Si(111), with one H on each top Si atom, after adsorbing 2.6 HF per nm², 1.15 nm² cell by r2SCAN+rVV10 (remark: a rebuilt layer, which a real surface needn't reach; from a provisional projection) => mean H-Si ICOHP for added H bonded to 1 Si -6.22 eV, mean H-Si bond order (ICOBI) for added H bonded to 1 Si 0.93